Calculated properties

| Compound | Space group | Method | Remark | Result |
|---|---|---|---|---|
| SrCaCu2F8 | I-4 | r²SCAN+U | - | abs(CQ) for Ca 0.360 MHz; highest NQR transition frequency for Ca 0.077 MHz |
| LiBaPrO3 | P21/m, No. 11 | DFT-HSE06 | 4f levels left out | calculated band gap 4.06 eV |